DFT results

In2 Mg1 S4 Sn1 (I4̄2m, No. 121) by AK13 (remark: doubtful) => direction-averaged optical dielectric constant 6.604, orientationally averaged refractive index in the long-wavelength limit 2.570